compound & space group & theory & magnetic moment [μB/atom] \\
\hline
La$_2$Te$_3$ & Pnma, no. 62 & r2SCAN+rVV10 & 0.00 \\